[r2SCAN+rVV10] C26H30N12O8 [P-1, #2]: calculated minimum direct band gap = 2.65 eV
[DFT-HSE06] UH2I2 [P-3m1, #164]: calculated minimum direct band gap = 2.61 eV
[DFT-HSE06] Y2NiCoO6 [R-3, #148]: calculated minimum direct band gap = 2.06 eV
[DFT-HSE06] TlIn4Br5 [Immm, #71]: calculated minimum direct band gap = 1.72 eV, calculated energy gap including spin-orbit interaction = 1.65 eV, calculated lowest direct bandgap including spin-orbit interaction = 1.65 eV